* hexagonal NbZn$_{15}$ (P$\bar{6}$m2): DFT (r2SCAN) average Nb Bader charge 0.70 e, average Zn Bader charge -0.05 e
* SrHfVO₅ (C2/c): hybrid DFT (HSE06) maximum absolute local magnetic moment on V (atomic-sphere integration) 0.73 μB
* monoclinic Au$_5$Zn$_2$Ga$_2$ (C2/m): DFT (r2SCAN) density of electronic states at ε$_F$ 0.29 per eV per atom
* C3H9Li2NO7S (P-1): r2SCAN+rVV10 elastic stiffness constant C$_{11}$ 55.6 GPa, elastic stiffness constant C$_{12}$ 16.5 GPa, elastic stiffness constant C$_{13}$ 25.4 GPa, elastic stiffness constant C$_{22}$ 43.5 GPa, elastic stiffness constant C$_{23}$ 17.8 GPa, elastic stiffness constant C$_{33}$ 41.1 GPa